{"compound": "Ir", "space_group": "Fm-3m", "system": "randomly placed Br atoms on Ir sites, 5.8 per 100 lattice sites", "method": "GGA-PBEsol", "density of states at the Fermi level [states/(eV atom)]": 0.93}
{"compound": "intermetallic Os₂Al₃", "space_group": "I4/mmm, #139", "system": "substrate-free layer, 1.88 nm thick, parallel to the (101) plane, atomic layers: 31, termination: Al on both faces, as-cut spacing to next Al layer: 0.59 Å", "method": "r2SCAN meta-GGA", "remark": "magnetic here, unlike the bulk, perhaps spuriously; functionals differ widely on its moments", "density of states at the Fermi level [states/(eV atom)]": 0.303}
{"compound": "TiSi₂ (titanium silicide)", "space_group": "Fddd, #70", "system": "substrate-free layer, 0.87 nm thick, parallel to the (111) plane, shortest axis a, longest axis c, slab of 14 atomic planes terminated by Si on both sides, cut 0.28 Å above the next Si plane, top face carrying an ordered F layer at 4.4 atoms nm⁻²", "method": "r2SCAN meta-GGA", "density of states at the Fermi level (per atom of the conductor) [states/(eV atom)]": 0.356}
{"compound": "Rh", "space_group": "Fm3̄m, #225", "system": "randomly distributed substitutional Zn on Rh sites, 12.0 defects per 100 lattice sites", "method": "GGA-PBEsol", "density of states at the Fermi level [states/(eV atom)]": 1.2}
{"compound": "CoSi (cobalt silicide)", "space_group": "P2₁3, #198", "system": "random distribution of interstitial nitrogen, 3.1 per 100 host sites, ferromagnetic initial configuration", "method": "GGA-PBEsol", "density of states at the Fermi level [states/(eV atom)]": 0.23}
{"compound": "Nb", "space_group": "Im3̄m, #229", "system": "unsupported Ø 0.46 nm nanowire with [100] axial orientation, made, periodic cell containing 3 atoms", "method": "PBEsol + non-self-consistent spin-orbit coupling on rescaled r2SCAN geometries", "remark": "functionals differ widely on its moments", "density of states at the Fermi level [states/(eV atom)]": 1.29}
{"compound": "TiN (titanium nitride)", "space_group": "Fm3̄m, #225", "system": "randomly distributed substitutional Ta on Ti sites, c = 2.9/100 per lattice site, or 6% relative to Ti sites only", "method": "GGA-PBEsol", "density of states at the Fermi level [states/(eV atom)]": 0.40}
{"compound": "Ru", "space_group": "P6₃/mmc, #194", "system": "randomly distributed substitutional Pd on Ru sites, 12.0 defects per 100 lattice sites", "method": "LDA on PBEsol geometries", "density of states at the Fermi level [states/(eV atom)]": 0.84}